Formula, Symmetry, System, Theory, Result
dititanium oxide (Ti2O), P42/mnm, constrained to the Zr2O lattice, r²SCAN+SOC, density of states within about 0.2 eV of the Fermi level 0.894 states/eV per atom
CrCo2Ge, Fm-3m, -, MS2, density of states within about 0.2 eV of the Fermi level 0.381 states/eV per atom; mean Fermi velocity 3.542 10⁵ m/s; spin polarisation near the Fermi level 99.95 %; largest spin moment on one atom 2.022 μB
LaNi, P63/mmc, -, BEEF-vdW, density of states within about 0.2 eV of the Fermi level 0.979 states/eV per atom; mean Fermi velocity 3.267 10⁵ m/s
S5SeV3, P3m1, -, r²SCAN+rVV10, density of states within about 0.2 eV of the Fermi level 0.251 states/eV per atom; spin polarisation near the Fermi level -69.34 %; largest spin moment on one atom 1.007 μB